Calculated properties

Formula, Symmetry, Functional, D(E) averaged from about 0.2 eV below to about 0.2 eV above EF [states/eV per atom]
Nb3Mo2Ru, #123, optB88-vdW, 0.735